- La4SbP2S in P2/m: r2SCAN+SOC volume 29 Å3/atom